DFT results

Calculations on a phosphorus vacancy defect (VP) in Cd2SnSiP4 [I-4, no. 82] (at the chemical potential limit most favorable to the defect) with r2SCAN with HSE06 band edges yield a formation energy in the -3 charge state with the Fermi level at the valence band maximum of 7.21 eV.
Calculations on Ni3Te2Se4(100) [C2/m, no. 12] (top layer Te, then Ni) with r²SCAN yield an E_vac − E_F of 4.50 eV.